Simulation summary

When a Zn atom (neighbours O at 1.89, 1.98, 1.99 and 2.09 Å; nearest metal Zn at 3.20 Å) in amorphous In-Ga-Zn-O (In:Ga:Zn = 2:1:2) (defect-free, melt-quenched sample 6) is calculated with LAK ΔSCF on r2SCAN geometries (remark: not checked against measurements; a learned potential made the glass), the Zn 2p binding energy relative to the average for zinc in the defect-free film is -0.13 eV.
We ran LAK ΔSCF on r2SCAN geometries on a random atom in Ga-Zn-O in the amorphous phase (Ga:Zn at. ratio 1:5) (non-defective) (remark: not checked against measurements; a learned potential made the glass) and found that its mean Zn 2p core-level binding-energy shift over 14 sites (relative to the Zn mean in the defect-free film) is 0.06 eV, its Zn 2p BE shift vs. the defect-free film's Zn mean (lowest of 14 sites) is -0.70 eV, its Zn 2p core-level shift (CLS) from the mean Zn 2p BE of the defect-free film, maximum across 14 sites is 0.91 eV, its Zn 2p binding energy shift scatter (1σ, 14 sites) is 0.40 eV, its Zn 2p XPS binding-energy shift from the element's average in the defect-free film (mean over the 3 sites 3-fold coordinated by O) is 0.66 eV and its Zn 2p XPS binding-energy shift from the element's average in the defect-free film (mean over the 10 sites 4-fold coordinated by O) is -0.10 eV.
When a Zn atom (neighbours O at 1.91 and 1.93 Å; H at 1.64 Å; nearest metal Zn at 2.57 Å; 1.64 Å from the defect) at an O vacancy with one H 2.9 Å away (charge -1; as H on metal; the missing O was bonded to 4 Zn; the metals nearest to the vacant site are Zn at 1.1 Å, Zn at 1.6 Å, Zn at 2.2 Å, Zn at 3.2 Å and Zn at 3.3 Å) in amorphous In-Ga-Zn oxide (In:Ga:Zn = 1:1:4) is calculated with r2SCAN ΔSCF (remark: not checked against measurements; a learned potential made the glass; metals trap two of the electrons, and in HSE06 such forms are almost never as stable as charge +1; includes a lasting rearrangement of the glass; without the cell's charged background, about 0.2 eV higher per unit of positive charge), the Zn 2p binding energy relative to the average for zinc in the defect-free film is 0.28 eV.
When a Zn atom (bonded to 2 O at 1.91 to 1.93 Å and 1 N at 1.92 Å; bonded to the added N; 1.0 Å into the amorphous InGaZnO4 from the interface) at an O vacancy with 2 N in place of 2 O beside it (charge 0; 2.6 Å into the amorphous InGaZnO4 from the interface) in a stack of atomistic model 2 of the all-amorphous SiO2-on-InGaZnO4 stack is calculated with PBEsol ΔSCF on HSE06 geometries (remark: atoms' shifts narrowly missed their lab check; one small model of the interface; includes a wider rearrangement of the stack; atoms move off their sites), the ΔEB(Zn 2p) referenced to the average line position inside the a-InGaZnO4 layer without the defect is 0.03 eV, the Zn 2p binding energy shift due to initial-state effects, relative to the line averaged over the interior of the amorphous InGaZnO4 before the defect is introduced is 0.14 eV and the screening contribution to the Zn 2p binding-energy shift with respect to the average inside the a-InGaZnO4 without the defect is -0.11 eV.